When an O atom (neighbours Ga at 1.95 Å (which has 5 O), Zn at 2.06 Å (4 O), In at 2.12 Å (5 O), In at 2.29 Å (5 O); 1.58 Å from the defect) at an O vacancy (charge +2; the missing O was bonded to 1 In, 1 Ga and 2 Zn; nearest metals Ga at 2.0 Å, Zn at 2.1 Å, Zn at 2.2 Å, In at 2.4 Å and Ga at 3.5 Å) in glassy InGaZnO4 is calculated with r²SCAN (remark: such values missed their lab check; a learned potential made the glass), the quadrupole coupling C_Q of ¹⁷O is -2.91 MHz and the field-gradient asymmetry η is 0.61.